| compound | space group | theory | calculated band gap [eV] |
|---|---|---|---|
| NaCl-type LaAs | - | r2SCAN+rVV10 | 0.00 |
| LuOCl | R-3m | HSE06 hybrid DFT | 6.06 |